DFT results

With DFT (LDA), we obtain for trigonal In2Fe2STe3 in #156 a total magnetic moment per atom of 0.5 μ_B/atom.
Calculations on rhombohedral Mn2NiMoO6 in #146 with DFT (r2SCAN) (remark: doubtful) yield a total magnetic moment per atom of 0.8 μ_B/atom.
Calculations on monoclinic FeCoPd4Ni10 in #12 (uniaxial strain ∥ [010]: -1%) with DFT (r2SCAN) yield a total magnetic moment per atom of 0.8 μ_B/atom.
Calculations on Na2HgMnCl6 in R3 with PBEsol+SOC yield a total magnetic moment per atom of 0.5 μ_B/atom.